| Compound | Case | Method | Remark | Energy (enthalpy) relative to AbBcA BaCcB stacking [meV per unit cell] | Interlayer gap Δz between the interfacial atomic planes [Å] |
|---|---|---|---|---|---|
| a bilayer of α-In2Se3 (fourfold side up) on α-In2Se3 (fourfold side down) in AbBcA AcBbA stacking | under a vertical pressure of 0.5 GPa, sites lettered from the bottom, anions in capitals | optB86b-vdW | not checked against measurements; a layer's own planes slip at some shifts, so it may keep its form only by symmetry; sensitive to the choice of valence shells | 149.26 | 3.662 |